4H-SiC (P63mc), Zn on C's site, on the 2b site with 4 Si neighbours at a mean 1.88 Å; r2SCAN meta-GGA (remark: the spin is unsure); no. of unpaired electrons for defect charge +4 0.0; no. of unpaired electrons for defect charge +3 1; no. of unpaired electrons for defect charge -1 1; no. of unpaired electrons for defect charge -2 0.0; on-site magnetic moment of Zn in the +3 charge state, integrated over the PAW sphere 0.17 μ_B; on-site magnetic moment of Zn in the -1 charge state, integrated over the PAW sphere 0.20 μ_B
Pb2ZrTiO6 (R3m, rhombohedral), interstitial Zn atom; r2SCAN meta-GGA (remark: a lower state may be missing); no. of unpaired electrons for defect charge +2 0.0; no. of unpaired electrons for defect charge +1 1; no. of unpaired electrons for defect charge 0 0.0
ferroelectric orthorhombic ZrO2, interstitial Ru atom; r2SCAN meta-GGA (remark: the spin is unsure; a lower state may be missing); no. of unpaired electrons for defect charge +5 3; no. of unpaired electrons for defect charge +4 2; no. of unpaired electrons for defect charge +3 1; no. of unpaired electrons for defect charge +2 0.0; no. of unpaired electrons for defect charge 0 0.0; no. of unpaired electrons for defect charge -2 0.0
zinc-blende Ge0.5Si0.5 (F-43m, cubic), Ce incorporated on the Ge sublattice; r2SCAN meta-GGA (remark: the spin is unsure); no. of unpaired electrons for defect charge +1 1; no. of unpaired electrons for defect charge 0 2; no. of unpaired electrons for defect charge -1 1; on-site magnetic moment of Ce in the +1 charge state, integrated over the PAW sphere 0.97 μ_B; on-site magnetic moment of Ce in the 0 charge state, integrated over the PAW sphere 1.03 μ_B; on-site magnetic moment of Ce in the -1 charge state, integrated over the PAW sphere 0.94 μ_B
ZnInGaO4 (R3m), Sb on Zn's site; r2SCAN meta-GGA; no. of unpaired electrons for defect charge +3 0.0; no. of unpaired electrons for defect charge +2 1; no. of unpaired electrons for defect charge +1 0.0; on-site magnetic moment of Sb in the +2 charge state, integrated over the PAW sphere 0.16 μ_B
trigonal YOF, W incorporated on the Y sublattice; r2SCAN meta-GGA (remark: the spin is unsure); no. of unpaired electrons for defect charge -4 1; on-site magnetic moment of W in the +2 charge state, integrated over the PAW sphere 0.84 μ_B; on-site magnetic moment of W in the +1 charge state, integrated over the PAW sphere 1.71 μ_B; on-site magnetic moment of W in the -1 charge state, integrated over the PAW sphere 1.58 μ_B; on-site magnetic moment of W in the -2 charge state, integrated over the PAW sphere 2.34 μ_B; on-site magnetic moment of W in the -4 charge state, integrated over the PAW sphere 0.97 μ_B
ordered In0.125Al0.875N (Cm, monoclinic), interstitial Zn atom, alloy with ordered site occupancies; r2SCAN meta-GGA (remark: a lower state may be missing); no. of unpaired electrons for defect charge +2 0.0; no. of unpaired electrons for defect charge +1 1; no. of unpaired electrons for defect charge 0 0.0
monoclinic HfO2, N incorporated on the O sublattice, Wyckoff position 4e, coordinated by 3 Hf and 1 O at an average distance of 2.19 Å; r2SCAN meta-GGA (remark: the spin is unsure); no. of unpaired electrons for defect charge +5 0.0; no. of unpaired electrons for defect charge +4 1; no. of unpaired electrons for defect charge +2 1; no. of unpaired electrons for defect charge 0 1; no. of unpaired electrons for defect charge -1 0.0; on-site magnetic moment of N in the +4 charge state, integrated over the PAW sphere 0.39 μ_B
WO3 (P21/c, monoclinic), Sb incorporated on the W sublattice; r2SCAN meta-GGA; no. of unpaired electrons for defect charge +2 1; no. of unpaired electrons for defect charge +1 0.0; no. of unpaired electrons for defect charge 0 1; no. of unpaired electrons for defect charge -1 0.0
alpha-AlF3, interstitial Ta atom; r2SCAN meta-GGA (remark: a lower state may be missing; the spin is unsure); no. of unpaired electrons for defect charge -2 1; on-site magnetic moment of Ta in the +4 charge state, integrated over the PAW sphere 0.80 μ_B; on-site magnetic moment of Ta in the +2 charge state, integrated over the PAW sphere 0.77 μ_B; on-site magnetic moment of Ta in the +1 charge state, integrated over the PAW sphere 1.46 μ_B; on-site magnetic moment of Ta in the 0 charge state, integrated over the PAW sphere 0.69 μ_B; on-site magnetic moment of Ta in the -2 charge state, integrated over the PAW sphere 0.61 μ_B
rutile TiO2 (P42/mnm), interstitial Co; r2SCAN meta-GGA (remark: a lower state may be missing); no. of unpaired electrons for defect charge +4 1; no. of unpaired electrons for defect charge +3 0.0; no. of unpaired electrons for defect charge +2 1; no. of unpaired electrons for defect charge +1 2; on-site magnetic moment of Co in the +4 charge state, integrated over the PAW sphere 0.76 μ_B; on-site magnetic moment of Co in the +2 charge state, integrated over the PAW sphere 0.97 μ_B
B-Nb2O5 (C2/c), interstitial Mg; r2SCAN meta-GGA (remark: a lower state may be missing); no. of unpaired electrons for defect charge +2 0.0; no. of unpaired electrons for defect charge +1 1
yttrium aluminum garnet (Y3Al5O12), B incorporated on the Y sublattice; r2SCAN meta-GGA; no. of unpaired electrons for defect charge +1 1; no. of unpaired electrons for defect charge 0 0.0; no. of unpaired electrons for defect charge -1 1; no. of unpaired electrons for defect charge -2 0.0; on-site magnetic moment of B in the -1 charge state, integrated over the PAW sphere 0.42 μ_B
Dy2O3 (Ia-3), interstitial N; r2SCAN meta-GGA (remark: the spin is unsure; a lower state may be missing; 4f moments left out); no. of unpaired electrons for defect charge +3 0.0; no. of unpaired electrons for defect charge +2 1; no. of unpaired electrons for defect charge 0 1; no. of unpaired electrons for defect charge -1 0.0; on-site magnetic moment of N in the +2 charge state, integrated over the PAW sphere 0.45 μ_B; on-site magnetic moment of N in the 0 charge state, integrated over the PAW sphere 0.41 μ_B
cubic ZnTe, interstitial Al atom; r²SCAN+rVV10 (remark: the spin is unsure; a lower state may be missing); no. of unpaired electrons for defect charge +3 0.0; no. of unpaired electrons for defect charge -1 0.0
2H-MoSe2 (P63/mmc), Sn on Se's site; r²SCAN+rVV10 (remark: the spin is unsure); no. of unpaired electrons for defect charge 0 2; no. of unpaired electrons for defect charge -1 1; no. of unpaired electrons for defect charge -2 0.0; on-site magnetic moment of Sn in the 0 charge state, integrated over the PAW sphere 0.18 μ_B; on-site magnetic moment of Sn in the -1 charge state, integrated over the PAW sphere 0.10 μ_B
cassiterite (SnO2), B incorporated on the O sublattice; r2SCAN meta-GGA; no. of unpaired electrons for defect charge +5 0.0; no. of unpaired electrons for defect charge +3 0.0; no. of unpaired electrons for defect charge +2 1
c-In2O3, interstitial Ta atom; r2SCAN meta-GGA (remark: a lower state may be missing; the spin is unsure); no. of unpaired electrons for defect charge +5 0.0; no. of unpaired electrons for defect charge +4 1
zinc-blende InP (F-43m, cubic), interstitial Ta atom; r²SCAN+rVV10 (remark: the spin is unsure; a lower state may be missing); no. of unpaired electrons for defect charge +4 1
cuprite (Cu2O), interstitial Co atom; r2SCAN meta-GGA (remark: a lower state may be missing); no. of unpaired electrons for defect charge +1 2; on-site magnetic moment of Co in the +1 charge state, integrated over the PAW sphere 1.72 μ_B
zircon-type ZrSiO4, interstitial K atom; r2SCAN meta-GGA (remark: a lower state may be missing); no. of unpaired electrons for defect charge +1 0.0; no. of unpaired electrons for defect charge 0 1; on-site magnetic moment of K in the 0 charge state, integrated over the PAW sphere 0.12 μ_B
tetragonal PbTiO3 (P4mm), interstitial Si; r2SCAN meta-GGA (remark: a lower state may be missing); no. of unpaired electrons for defect charge +4 0.0; no. of unpaired electrons for defect charge +3 1
cubic AlP, Co incorporated on the Al sublattice; r2SCAN meta-GGA; no. of unpaired electrons for defect charge +1 1; no. of unpaired electrons for defect charge 0 2; no. of unpaired electrons for defect charge -1 3; on-site magnetic moment of Co in the +1 charge state, integrated over the PAW sphere 1.07 μ_B; on-site magnetic moment of Co in the 0 charge state, integrated over the PAW sphere 1.80 μ_B; on-site magnetic moment of Co in the -1 charge state, integrated over the PAW sphere 2.21 μ_B
ordered Hf0.5Zr0.5O2 (P-1, triclinic), Au incorporated on the Zr sublattice, alloy with ordered site occupancies; r2SCAN meta-GGA (remark: the spin is unsure); no. of unpaired electrons for defect charge +1 0.0; no. of unpaired electrons for defect charge -1 0.0; no. of unpaired electrons for defect charge -2 1; no. of unpaired electrons for defect charge -3 0.0; on-site magnetic moment of Au in the -2 charge state, integrated over the PAW sphere 0.52 μ_B